Calculated properties

aqueous conversion of [Ti(C6H4O2)2(OH)(H2O)]⁻ (distorted octahedral, singlet, ligand bound by 4 phenolic O) to [Ti(C6H4O2)(C6H5O2)(OH)2(H2O)]⁻ (octahedral, singlet, ligand bound by 3 phenolic O, protonated at phenolic O), balanced by liquid water; ligand, in any protonation state: catecholate by LC-ωPBE-D3(BJ)/SMD//B3LYP-D4 with no outer waters (remark: not checked against measurements) => standard Gibbs energy difference (products − reactants) at 25 °C 13.5 kJ mol⁻¹
aqueous conversion of [Mn(HNO3)(OH)(H2O)4]²⁺ (octahedral, quintet, ligand bound by 1 O, protonated at O) to [Mn(NO3)(H2O)4]²⁺ (octahedral, quintet, ligand bound by 2 O), balanced by liquid water; ligand, in any protonation state: nitrate by LC-ωPBE-D3(BJ)/SMD//B3LYP-D4 with no outer waters (remark: not checked against measurements) => standard Gibbs energy difference (products − reactants) at 25 °C 9.4 kJ mol⁻¹
the aqueous conversion of [Cd(C6H4O2)(OH)(H2O)]⁻ (roughly tetrahedral, singlet, ligand bound by 2 phenolic O) to [Cd(C6H4O2)(OH)]⁻ (trigonal planar, singlet, ligand bound by 2 phenolic O), balanced by liquid water; ligand, in any protonation state: catecholate by ωB97M-V/SMD//B3LYP-D4 with no outer waters (remark: not checked against measurements) => standard Gibbs energy difference (products − reactants) at 25 °C -1.7 kJ mol⁻¹
aqueous conversion of [Ru(H2PO4)2(OH)(H2O)3] (octahedral, doublet, ligand bound by 2 phosphoryl O, protonated at phosphoryl O ×4) to [Ru(HPO4)(H2PO4)(H2O)3] (octahedral, doublet, ligand bound by 3 phosphoryl O, protonated at phosphoryl O ×3), balanced by liquid water; ligand, in any protonation state: phosphate by PBE0-D3(BJ)/SMD//B3LYP-D4 with no outer waters (remark: not checked against measurements) => standard Gibbs energy difference (products − reactants) at 25 °C 14.8 kJ mol⁻¹
aqueous conversion of [VF2(OH)2(H2O)2]⁻ (distorted octahedral, triplet) to [VF2(OH)2(H2O)]⁻ (trigonal bipyramidal, triplet), balancing H2O in the liquid state by ωB97M-V/SMD//B3LYP-D4 with no outer waters (remark: not checked against measurements) => standard Gibbs energy difference (products − reactants) at 25 °C -9.9 kJ mol⁻¹
aqueous conversion of [Bi(C2H8N2)(OH)(H2O)4]²⁺ (distorted pentagonal bipyramidal, singlet, ligand bound by 2 amine N) to [Bi(C2H8N2)(OH)(H2O)3]²⁺ (octahedral, singlet, ligand bound by 2 amine N), balanced by liquid water; ligand, in any protonation state: ethylenediamine by LC-ωPBE-D3(BJ)/SMD//B3LYP-D4 with no outer waters (remark: not checked against measurements) => standard Gibbs energy difference (products − reactants) at 25 °C -10.7 kJ mol⁻¹
aqueous conversion of [WF2(OH)4]²⁻ (octahedral, triplet) to [WO2F2]²⁻ (square planar, singlet), balancing H2O in the liquid state by LC-ωPBE-D3(BJ)/SMD//B3LYP-D4 with no outer waters (remark: not checked against measurements) => standard Gibbs energy difference (products − reactants) at 25 °C 50.4 kJ mol⁻¹
aqueous conversion of [Ba(C4H5O6)(H2O)8]⁺ (tricapped trigonal prismatic, singlet, ligand bound by 1 carboxyl O, protonated at alcohol O ×2 and carboxyl O) to [Ba(C4H5O6)(H2O)7]⁺ (dodecahedral, singlet, ligand bound by 1 carboxyl O, protonated at alcohol O ×2 and carboxyl O), balanced by liquid water; ligand, in any protonation state: L-tartrate by ωB97M-V/SMD//B3LYP-D4 with no outer waters (remark: not checked against measurements) => standard Gibbs energy difference (products − reactants) at 25 °C 3.9 kJ mol⁻¹
the aqueous conversion of [Cu(C5H7O2)2(H2O)2] (octahedral, doublet, ligand bound by 4 carbonyl O) to [Cu(C5H7O2)2(H2O)] (square pyramidal, doublet, ligand bound by 4 carbonyl O), balanced by liquid water; ligand, in any protonation state: acetylacetonate by ωB97M-V/SMD//B3LYP-D4 with no outer waters (remark: not checked against measurements) => standard Gibbs energy difference (products − reactants) at 25 °C -6.9 kJ mol⁻¹
aqueous conversion of [Hf(C4H2O4)(OH)2(H2O)5] (dodecahedral, singlet, ligand bound by 1 carboxyl O) to [Hf(C4H2O4)(OH)2(H2O)2] (octahedral, singlet, ligand bound by 2 carboxyl O), balanced by liquid water; ligand, in any protonation state: maleate by LC-ωPBE-D3(BJ)/SMD//B3LYP-D4 with no outer waters (remark: not checked against measurements) => standard Gibbs energy difference (products − reactants) at 25 °C -51.5 kJ mol⁻¹
the aqueous conversion of [Ti(C2H3O2)(H2O)5]²⁺ (pentagonal bipyramidal, doublet, ligand bound by 2 carboxyl O) to [Ti(C2H3O2)(H2O)6]²⁺ (square antiprismatic, doublet, ligand bound by 2 carboxyl O), balanced by liquid water; ligand, in any protonation state: acetate by PBE0-D3(BJ)/SMD//B3LYP-D4 with no outer waters (remark: not checked against measurements) => standard Gibbs energy difference (products − reactants) at 25 °C 29.4 kJ mol⁻¹
aqueous conversion of [Co(NO3)2(H2O)4]⁺ (octahedral, singlet, ligand bound by 2 O) to [Co(NO3)2(H2O)3]⁺ (octahedral, singlet, ligand bound by 3 O), balanced by liquid water; ligand, in any protonation state: nitrate by r2SCAN-D4/SMD//B3LYP-D4 with no outer waters (remark: not checked against measurements) => standard Gibbs energy difference (products − reactants) at 25 °C 7.2 kJ mol⁻¹
aqueous conversion of [Sc(NO3)(OH)(H2O)4]⁺ (distorted pentagonal bipyramidal, singlet, ligand bound by 2 O) to [Sc(NO3)(OH)(H2O)5]⁺ (dodecahedral, singlet, ligand bound by 2 O), balanced by liquid water; ligand, in any protonation state: nitrate by LC-ωPBE-D3(BJ)/SMD//B3LYP-D4 with no outer waters (remark: not checked against measurements) => standard Gibbs energy difference (products − reactants) at 25 °C 22.7 kJ mol⁻¹
the aqueous conversion of [Fe(C7H4O3)(H2O)4]⁺ (octahedral, sextet, ligand bound by 1 carboxyl O and 1 phenolic O) to [Fe(C7H5O3)(OH)(H2O)3]⁺ (octahedral, sextet, ligand bound by 1 carboxyl O and 1 phenolic O, protonated at carboxyl O), balanced by liquid water; ligand, in any protonation state: salicylate by LC-ωPBE-D3(BJ)/SMD//B3LYP-D4 with no outer waters (remark: not checked against measurements) => standard Gibbs energy difference (products − reactants) at 25 °C 20.5 kJ mol⁻¹
aqueous conversion of [WO2(C6H4NO2)(OH)2]⁻ (distorted octahedral, singlet, ligand bound by 1 carboxyl O and 1 ring N) to [WO3(C6H4NO2)]⁻ (trigonal bipyramidal, singlet, ligand bound by 1 carboxyl O and 1 ring N), balanced by liquid water; ligand, in any protonation state: picolinate by r2SCAN-D4/SMD//B3LYP-D4 with no outer waters (remark: not checked against measurements) => standard Gibbs energy difference (products − reactants) at 25 °C 11.6 kJ mol⁻¹
aqueous conversion of [Bi(NH2OH)2(H2O)6]³⁺ (dodecahedral, singlet, ligand bound by 2 O on N, protonated at amine N ×2) to [Bi(NH2OH)2(H2O)5]³⁺ (capped trigonal prismatic, singlet, ligand bound by 2 O on N, protonated at amine N ×2), balanced by liquid water; ligand, in any protonation state: hydroxylamine by ωB97M-V/SMD//B3LYP-D4 with 12 explicit outer waters and a learned potential's vibrations (remark: not checked against measurements; unsure by about 10 kJ/mol) => standard Gibbs energy difference (products − reactants) at 25 °C 24.0 kJ mol⁻¹
the aqueous conversion of [VO(C3H3O4)(C3H4O4)(OH)]⁺ (distorted octahedral, singlet, ligand bound by 4 carboxyl O, protonated at carboxyl O ×3) to [VO(C3H3O4)(C3H4O4)(OH)(H2O)2]⁺ (octahedral, singlet, ligand bound by 2 carboxyl O, protonated at carboxyl O ×3), balanced by liquid water; ligand, in any protonation state: malonate by ωB97M-V/SMD//B3LYP-D4 with no outer waters (remark: not checked against measurements) => standard Gibbs energy difference (products − reactants) at 25 °C 11.5 kJ mol⁻¹
aqueous conversion of [Ga(C2H3O2)3(H2O)3] (octahedral, singlet, ligand bound by 3 carboxyl O) to [Ga(C2H3O2)3(H2O)2] (octahedral, singlet, ligand bound by 4 carboxyl O), balanced by liquid water; ligand, in any protonation state: acetate by LC-ωPBE-D3(BJ)/SMD//B3LYP-D4 with no outer waters (remark: not checked against measurements) => standard Gibbs energy difference (products − reactants) at 25 °C -4.5 kJ mol⁻¹
aqueous conversion of [Ce(C4H4O6)(OH)(H2O)4]⁺ (dodecahedral, singlet, ligand bound by 1 alcohol OH and 2 carboxyl O, protonated at alcohol O and coordinated alcohol O) to [Ce(C4H4O6)(OH)(H2O)4]⁺ (pentagonal bipyramidal, singlet, ligand bound by 1 alcohol O and 1 carboxyl O, protonated at alcohol O and carboxyl O), ligand, in any protonation state: L-tartrate by PBE0-D3(BJ)/SMD//B3LYP-D4 with no outer waters (remark: not checked against measurements) => standard Gibbs energy difference (products − reactants) at 25 °C -0.2 kJ mol⁻¹
aqueous conversion of [Ti(C2H3O2)2(OH)3]⁻ (distorted octahedral, singlet, ligand bound by 3 carboxyl O) to [TiO(C2H3O2)2(OH)(H2O)2]⁻ (octahedral, singlet, ligand bound by 2 carboxyl O), balanced by liquid water; ligand, in any protonation state: acetate by ωB97M-V/SMD//B3LYP-D4 with no outer waters (remark: not checked against measurements) => standard Gibbs energy difference (products − reactants) at 25 °C 15.3 kJ mol⁻¹
aqueous conversion of [Ag(C2O4)(OH)]²⁻ (linear, singlet, ligand bound by 1 carboxyl O) to [Ag(C2O4)(OH)]²⁻ (T-shaped, singlet, ligand bound by 2 carboxyl O), ligand, in any protonation state: oxalate by LC-ωPBE-D3(BJ)/SMD//B3LYP-D4 with no outer waters (remark: not checked against measurements) => standard Gibbs energy difference (products − reactants) at 25 °C 3.6 kJ mol⁻¹
aqueous conversion of [Fe(C4H5O6)(H2O)4]⁺ (octahedral, quintet, ligand bound by 1 alcohol OH and 1 carboxyl O, protonated at alcohol O, carboxyl O and coordinated alcohol O) to [Fe(C4H5O6)(H2O)3]⁺ (octahedral, quintet, ligand bound by 1 alcohol OH and 2 carboxyl O, protonated at alcohol O, carboxyl O and coordinated alcohol O), balanced by liquid water; ligand, in any protonation state: L-tartrate by PBE0-D3(BJ)/SMD//B3LYP-D4 with no outer waters (remark: not checked against measurements) => standard Gibbs energy difference (products − reactants) at 25 °C 7.7 kJ mol⁻¹
aqueous conversion of [As(C4H3O6)(OH)]⁻ (trigonal pyramidal, singlet, ligand bound by 1 alcohol O and 1 carboxyl O, protonated at alcohol O) to [As(C4H3O6)(OH)(H2O)]⁻ (seesaw, singlet, ligand bound by 1 alcohol O and 1 carboxyl O, protonated at alcohol O), balanced by liquid water; ligand, in any protonation state: L-tartrate by PBE0-D3(BJ)/SMD//B3LYP-D4 with no outer waters (remark: not checked against measurements) => standard Gibbs energy difference (products − reactants) at 25 °C 14.8 kJ mol⁻¹
aqueous conversion of [WO(C2H4NO2)(OH)2(H2O)] (distorted octahedral, doublet, ligand bound by 1 amine N and 1 carboxyl O) to [WO(C2H4NO2)(OH)2] (square pyramidal, doublet, ligand bound by 1 amine N and 1 carboxyl O), balanced by liquid water; ligand, in any protonation state: glycinate by LC-ωPBE-D3(BJ)/SMD//B3LYP-D4 with no outer waters (remark: not checked against measurements) => standard Gibbs energy difference (products − reactants) at 25 °C -5.2 kJ mol⁻¹
the aqueous conversion of [RuO2(C6H6O7)(H2O)] (trigonal bipyramidal, triplet, ligand bound by 1 alcohol O and 1 carboxyl O, protonated at carboxyl O ×2) to [RuO(C6H6O7)(OH)2(H2O)] (octahedral, singlet, ligand bound by 1 alcohol O and 1 carboxyl O, protonated at carboxyl O ×2), balanced by liquid water; ligand, in any protonation state: citrate by r2SCAN-D4/SMD//B3LYP-D4 with no outer waters (remark: not checked against measurements) => standard Gibbs energy difference (products − reactants) at 25 °C 8.8 kJ mol⁻¹
the aqueous conversion of [Cd(C4H4O6)(OH)(H2O)2]⁻ (distorted octahedral, singlet, ligand bound by 2 alcohol OH and 1 carboxyl O, protonated at coordinated alcohol O ×2) to [Cd(C4H3O6)(H2O)4]⁻ (trigonal prismatic, singlet, ligand bound by 1 alcohol O and 1 carboxyl O, protonated at alcohol O), balanced by liquid water; ligand, in any protonation state: L-tartrate by ωB97M-V/SMD//B3LYP-D4 with no outer waters (remark: not checked against measurements) => standard Gibbs energy difference (products − reactants) at 25 °C 6.8 kJ mol⁻¹
the aqueous conversion of [Fe(C4H2O4)(H2O)4]⁺ (octahedral, sextet, ligand bound by 2 carboxyl O) to [Fe(C4H3O4)(OH)(H2O)4]⁺ (octahedral, sextet, ligand bound by 1 carboxyl O, protonated at carboxyl O), balanced by liquid water; ligand, in any protonation state: maleate by ωB97M-V/SMD//B3LYP-D4 with no outer waters (remark: not checked against measurements) => standard Gibbs energy difference (products − reactants) at 25 °C 3.8 kJ mol⁻¹
aqueous conversion of [La(C3H3O4)(H2O)8]²⁺ (capped square antiprismatic, singlet, ligand bound by 1 carboxyl O, protonated at carboxyl O) to [La(C3H3O4)(H2O)7]²⁺ (dodecahedral, singlet, ligand bound by 1 carboxyl O, protonated at carboxyl O), balanced by liquid water; ligand, in any protonation state: malonate by ωB97M-V/SMD//B3LYP-D4 with 12 explicit outer waters and a learned potential's vibrations (remark: not checked against measurements; unsure by about 10 kJ/mol) => standard Gibbs energy difference (products − reactants) at 25 °C 6.0 kJ mol⁻¹
aqueous conversion of [Sc(SO4)(OH)(H2O)5] (pentagonal bipyramidal, singlet, ligand bound by 1 sulfuryl O) to [Sc(SO4)(OH)(H2O)3] (octahedral, singlet, ligand bound by 2 sulfuryl O), balanced by liquid water; ligand, in any protonation state: sulfate by LC-ωPBE-D3(BJ)/SMD//B3LYP-D4 with no outer waters (remark: not checked against measurements) => standard Gibbs energy difference (products − reactants) at 25 °C -18.7 kJ mol⁻¹
aqueous conversion of [Hg(C2H7NO)2]²⁺ (seesaw, singlet, ligand bound by 2 alcohol OH and 2 amine N, protonated at coordinated alcohol O ×2) to [Hg(C2H7NO)2(H2O)2]²⁺ (seesaw, singlet, ligand bound by 2 amine N, protonated at alcohol O ×2), balanced by liquid water; ligand, in any protonation state: ethanolamine by ωB97M-V/SMD//B3LYP-D4 with 12 explicit outer waters and a learned potential's vibrations (remark: not checked against measurements; unsure by about 10 kJ/mol) => standard Gibbs energy difference (products − reactants) at 25 °C 10.0 kJ mol⁻¹
the aqueous conversion of [Bi(C2O4)2(H2O)3]⁻ (distorted pentagonal bipyramidal, singlet, ligand bound by 4 carboxyl O) to [Bi(C2O4)2(H2O)2]⁻ (pentagonal pyramidal, singlet, ligand bound by 4 carboxyl O), balanced by liquid water; ligand, in any protonation state: oxalate by ωB97M-V/SMD//B3LYP-D4 with no outer waters (remark: not checked against measurements) => standard Gibbs energy difference (products − reactants) at 25 °C -6.8 kJ mol⁻¹
aqueous conversion of [Ca(C2H4NO2)(OH)(H2O)5] (capped trigonal prismatic, singlet, ligand bound by 1 carboxyl O) to [Ca(C2H4NO2)(OH)(H2O)4] (capped trigonal prismatic, singlet, ligand bound by 1 amine N and 1 carboxyl O), balanced by liquid water; ligand, in any protonation state: glycinate by ωB97M-V/SMD//B3LYP-D4 with no outer waters (remark: not checked against measurements) => standard Gibbs energy difference (products − reactants) at 25 °C -4.6 kJ mol⁻¹